First-principles data

* Li₂Mn₃N₃ (space group #59): r2SCAN formation enthalpy -0.49 eV/atom
* AgLaMn₂O₆ (space group #74): PBE maximum on-site magnetic moment 2.34 μB, magnetization 0.00 T, energy advantage of parallel spin alignment over the best alternative arrangement -16.3 meV per magnetic atom
* Y₂Os₅B₂ (space group #166): PBE formation enthalpy -0.26 eV/atom
* Co₄I₃Br₉ (space group #1): r2SCAN+rVV10 formation enthalpy -0.46 eV/atom
* Fe₅Sn₃ (space group #63): PBE net magnetic moment μ 1.39 μB per atom
* KBa₄Bi₃O (space group #140): HSE06 computed band gap 1.34 eV
* Pb₂FeWO₆ (space group #225): r2SCAN D_calc 9.83 g/cm³, E_compound − E_competing phases 70 meV per atom, cohesive energy 5.26 eV/atom, N(EF) 0.20 per eV per atom
* Bi2FeCrO6 (space group R3): r2SCAN+U V/N 12.3 A^3/atom
* Fe3(HPO4)2(OH)5·2H2O (space group P1): r2SCAN+U+rVV10 stabilisation energy of spiral magnetic order with respect to the lowest-energy collinear order 2.2 meV per magnetic atom
* TaWB₃ (space group #63): PBE shear elastic modulus 204 GPa, Young's modulus of elasticity 504 GPa
* Mn₄Pd₉O₂₆ (space group #12): r2SCAN+U formation enthalpy -0.92 eV/atom
* SrPd5H6 (space group P3m1): r2SCAN formation enthalpy -0.27 eV/atom
* NaLiBa2F6 (space group P21/c): r2SCAN optical dielectric constant calculated with r2SCAN 2.39
* SrTa₂O₆ (strontium metatantalate) (space group #147): PBE D_calc 6.80 g/cm³, E_compound − E_competing phases 13 meV per atom, cohesive energy 7.08 eV/atom
* W₂MoN₂ (space group #166), compare: mixture: BEEF-vdW against the same mixture BEEF-vdW decomposition energy ΔEd (compound minus competing-phase mixture) 37 meV per atom
* (SeOCl₂)₂(Cl₂) (space group #2): r2SCAN+D4 formation enthalpy -0.49 eV/atom
* Ca₂MgP₂ (space group #62), gap: HSE06, wavelength: 589, thickness: 500: r2SCAN with independent particles and HSE06's gap, at long wavelengths static refractive index in the independent-particle approximation 2.66, static birefringence Δn (IPA) 0.030
* Sc₂NiB₆ (space group #127): PBE net magnetic moment μ 0.00 μB per atom
* Na₂Ta₃Cl₉ (space group #12): r2SCAN optical dielectric constant calculated with r2SCAN 4.02
* Cs2FeO3 (space group Cmcm), transition: Néel: r2SCAN linear response Weiss constant θ from linear-response Jij -500 K
* Eu2Ir2AsP (space group Pmc21): r2SCAN D_calc 10.53 g/cm³, cohesive energy 5.22 eV/atom, N(EF) 1.05 per eV per atom
* Na₂BeC₄ (space group #122): PBEsol V/N 16.8 A^3/atom
* Pb3WO6 (space group P21/c): r2SCAN D_calc 9.75 g/cm³, E_compound − E_competing phases 66 meV per atom, cohesive energy 5.03 eV/atom
* AlSbO₄ (aluminium antimonate) (space group #65): PBE formation enthalpy -2.02 eV/atom